DFT results

SevenNet-0+D3(BJ) (machine-learned potential) predicts that monoclinic AlInCu2O4 in P2/m has a shear modulus (Hill average) of 40.80 GPa, a Young's modulus (Hill average) of 112.1 GPa, a Poisson's ratio (Hill average) of 0.374, a longitudinal speed of sound in a polycrystal of 5.920 km/s, a transverse speed of sound in a polycrystal of 2.655 km/s and an elastic Debye temperature of 390.1 K.
SevenNet-0 (machine-learned potential) gives CuCoAl2 in Fm-3m a shear modulus (Hill average) of 22.52 GPa, a Young's modulus (Hill average) of 64.32 GPa, an elastic constant C11 of 161.4 GPa, an elastic constant C12 of 143.4 GPa, an elastic constant C44 of 40.86 GPa and a Poisson's ratio (Hill average) of 0.428.
PBEsol gives InGaAs2 in P3m1 (remark: doubtful) a shear modulus (Hill average) of 29.68 GPa, a Young's modulus (Hill average) of 76.50 GPa, an elastic constant C11 of 99.52 GPa, an elastic constant C12 of 46.09 GPa, an elastic constant C13 of 30.76 GPa and an elastic constant C33 of 129.4 GPa.
PBEsol gives trigonal AlGaInAs3 in P3m1 a shear modulus (Hill average) of 35.06 GPa, a Young's modulus (Hill average) of 89.05 GPa, an elastic constant C11 of 116.2 GPa, an elastic constant C12 of 40.17 GPa and an elastic constant C13 of 34.72 GPa.